Computed values

KAlTe₂ (C2/c) was studied in r²SCAN, where its bulk modulus B equals 14 GPa.
HgGaTeI (P3m1) was studied in LDA, where its bulk modulus B equals 35 GPa.
NbRhAs (Pnma) was studied in PBEsol, where its bulk modulus B equals 227 GPa.
Y2RhZn6 (P-3m1) was studied in SevenNet-0 (machine-learned potential), where its bulk modulus B equals 82 GPa.
La₄Sc (I4/mmm) was studied in PBEsol, where its bulk modulus B equals 30 GPa.
CaNiPN (P4/nmm) was studied in PBEsol, where its bulk modulus B equals 130 GPa.
Within PBEsol, Ca₂Y₄Au₄ZnAgIn₆ (Imm2) is found to have a bulk modulus B of 73 GPa.
Ru₄Co₇Ni (P3m1) was studied in MACE-MPA-0 (machine-learned potential), where its bulk modulus B equals 217 GPa.
Within PBEsol, HfW₃C₄ (C2/m) is found to have a bulk modulus B of 341 GPa.
Y₄ZnC₂Bi (P6̄m2) was studied in MACE-MPA-0 (machine-learned potential), where its bulk modulus B equals 70 GPa.
Within PET-OMAD-S (machine-learned potential), Nb₂MoAl (Ama2) is found to have a bulk modulus B of 165 GPa.
ordered Zr₀.₅Ti₀.₅GeO₄ (I4̄) was studied in HSE06, where its bulk modulus B equals 225 GPa.